Formula	Symmetry	System	experiment	Functional	Electron effective mass m* [m₀]
MgTiRhIn	F-43m	-	-	r2SCAN meta-GGA	1.22
TiSn2C3	P63mc	-	-	GLLB-SC	0.78
B1 SrO	-	16 GPa	SrO (Fm-3m) at ambient pressure: electron mass = 0.77 m_e (polaron, Hall mobility)	r2SCAN meta-GGA	0.48
Al3GaAs2Sb2	C2	-	-	r2SCAN meta-GGA	0.17
CsLiHgSe2	I-4m2	-	-	r2SCAN meta-GGA	0.19
KIrSe2	R3m	-	-	MGGAC	0.40
Ag2ZrTeO6	R3	-	-	DFT (PBEsol)	0.35
In4AlPSb4	I-4m2	-	-	r2SCAN meta-GGA	0.03